Computed values

B3LYP-D4/C-PCM with no outer waters gives the [Hf(O₂)(OH)₃(H₂O)₂]⁻ anion in water (distorted pentagonal bipyramidal, singlet, ligand bound by 2 O; ligand, in any protonation state: peroxide) a shortest Hf–O bond distance to the ligand of 2.066 Å, a longest bond length from Hf to the ligand's O of 2.079 Å, a Hf–OH distance of 2.081 Å, a shortest Hf–OH2 bond length of 2.391 Å and a Hf–H2O bond length (max) of 2.412 Å.